[LAK on r2SCAN geometries] low-density amorphous InGaZnO4 (4.75 g/cm³), O atom (bonded to 3 In; 3.12 Å from the defect) at an O vacancy holding two H (charge 0; as two H on metals; the missing O was bonded to 2 In, 1 Ga and 1 Zn; nearest metals Zn at 2.0 Å, Ga at 2.4 Å, In at 2.5 Å, In at 2.5 Å and Ga at 3.3 Å) (remark: such values missed their lab check; a learned potential made the glass): ¹⁷O NMR quadrupolar coupling parameter C_Q = 4.65 MHz